Computed values

crystal, space group, case, method, remark, combined contribution of all carbon atoms to the net spin magnetisation [electrons], combined contribution of all nitrogen atoms to the net spin magnetisation [electrons], combined contribution of all silicon atoms to the net spin magnetisation [electrons]
4H-silicon carbide, P63mc, "complex formed by a N-for-C substitution and antisite Si on the C sublattice (N_C–Si_C), 4H host, one h and one k site of the C sublattice, 0 charge state, spin-1/2, near-Cs symmetry", HSE06, this charge is never the stable one, 0.25, 0.06, 0.69